Simulation summary

According to PBEsol, PbCdNa2O4 (I-42m) has an energy of formation of -1.2 eV per atom. At the r2SCAN level, BaGaAs (P3m1) shows a theoretical band gap of 0.3 eV. At the HSE06 level, Ta2TiHfGe2 (I4mm) shows a density of states within about 0.4 eV of the Fermi level of 0.388 states/eV per atom. At the HSE06 level, PtRhHf (Imm2) (on the lattice of TaRhPt) (remark: doubtful: it relaxed to a cell whose proportions differ from the given one's by over 8%) shows a density of states within about 0.2 eV of the Fermi level of 0.566 states/eV per atom and a mean Fermi velocity of 4.364 10⁵ m/s. According to PBEsol, CsBrCl2 (cesium dichlorobromide) (R-3m) has a hole mass (harmonic mean over directions) of 1.994 m_e, a shear modulus (Hill average) of 6.29 GPa, a Young's modulus (Hill average) of 16.13 GPa, an elastic constant C11 of 22.29 GPa and an elastic constant C12 of 9.05 GPa. According to r2SCAN+rVV10, TiHf3Se5Te3 (P3m1) (at 2 GPa) has a lattice constant a of 3.733 Å, a lattice constant c of 24.85 Å, a density of 7.536 g/cm³, a mean distance to the nearest neighbour of 2.695 Å, a shortest distance from Hf to its first shell of neighbours of 2.657 Å and a longest distance from Hf to its first shell of neighbours of 2.835 Å. At the PBEsol level, WY6O12 (R-3) (-2.4% uniaxial strain along [0001]) shows a theoretical smallest direct gap of 3.125 eV. According to rMGGAC, V4NbGe4 (I4/m) has a density of states within about 0.2 eV of the Fermi level of 0.751 states/eV per atom. According to HSE06+D3(BJ), ZrTaSnS6 (P3m1) has an energy of formation of -1.2 eV per atom. According to PBEsol, Au3Rb2CsP2 (R-3m) has a theoretical smallest direct gap of 1.162 eV. At the LDA level, Al2GaAs2P (I-4m2) shows a theoretical smallest direct gap of 1.376 eV. At the r2SCAN+D3(BJ) level, PtSnTiSe6 (P3m1) (+3.6% biaxial strain in the (0001) plane) shows a strain normal to the (0001) plane of -4.162 %. At the PET-OMat-S (machine-learned potential) level, LaAgZn2 (R-3m) (remark: doubtful: it relaxed to a cell whose proportions differ from the given one's by over 8%) shows an energy of formation of -0.3 eV per atom. According to PBEsol+D3, InAlAg2 (R3m) has a density of states within about 0.2 eV of the Fermi level of 0.305 states/eV per atom and a mean Fermi velocity of 11.76 10⁵ m/s. According to PBEsol, Ga5N3P2 (R-3m) has a bulk modulus of 144 GPa. According to optB88-vdW, CuRuTa (I4mm) has a density of states within about 0.2 eV of the Fermi level of 0.570 states/eV per atom and a mean Fermi velocity of 2.046 10⁵ m/s. At the SOGGA level, SrSF (C2/m) shows a hole mass (harmonic mean over directions) of 1.503 m_e, a shear modulus (Hill average) of 30.17 GPa, a Young's modulus (Hill average) of 76.50 GPa, a Poisson's ratio (Hill average) of 0.268 and a longitudinal speed of sound in a polycrystal of 4.830 km/s. According to r2SCAN, Au2Pt (C2/m) (-2.4% uniaxial strain along [100]) has a lattice constant a of 8.855 Å, a lattice constant b of 4.135 Å, a lattice constant c of 5.689 Å, a density of 19.51 g/cm³, a mean distance to the nearest neighbour of 2.825 Å and a shortest distance from Au to its first shell of neighbours of 2.819 Å. According to DD-RSH-CAM+SOC, Ge3S2BrCl (Cm) has a theoretical smallest direct gap of 1.149 eV. According to PBEsol, AlCuNiZr (P-3m1) has a volume of 15 Å³ per atom. According to MS0, Mg4SSe2Te (Pmm2) has a theoretical band gap of 2.6 eV. At the PBEsol level, Al5P4Sb (R3m) (on the lattice of Al5As4Sb) (remark: without LO-TO splitting) shows a top optical phonon of 416 cm⁻¹. According to LDA, AgInTe2 (P-4m2) (remark: doubtful: it includes the strain energy of another functional's geometry) has an energy relative to the I-42d structure of 8.67 meV/atom. At the rev-vdW-DF2 level, Ni2Al3 (Cmmm) shows a density of states within about 0.2 eV of the Fermi level of 0.381 states/eV per atom.